[r²SCAN+rVV10] organosilicate glass (SiCOH) in porous form (methyl:Si = 2:3, cell formula Si27C18O45H54), reaction Si-O + H2O → Si-OH + H-O of one molecule with one Si-O bond, at one 1.61 Å bond picked for a low transition state, with the attacked Si bonded to 4 O, and the leaving O to 2 Si at an angle of 133° to the bond, before the molecule comes (remark: the glass is a bond-switching model): Bader charge on the attacked Si atom = 3.26 e, atoms-in-molecules (AIM) net charge of the leaving oxygen = -1.63 e
[r²SCAN+rVV10] amorphous hydrogenated silicon carbonitride (a-SiCN:H) containing 39 at.% hydrogen (Si36N22C28H54 model), reaction Si-N + NH3 → Si-NH2 + H-N of one molecule with one Si-N bond, at one 1.72 Å bond picked as typical, with the attacked Si bonded to 2 N and 2 C, and the leaving N to 3 Si at angles of 113° and 121° to the bond, in the product (remark: the glass is a bond-switching model; other bonds change too; the attacked bond doesn't fully break): Bader charge on the attacked Si atom = 2.94 e, atoms-in-molecules (AIM) net charge of the leaving nitrogen = -1.94 e, Bader charge q of the N from the incoming molecule = -1.60 e, QTAIM charge of the transferred H atom = 0.40 e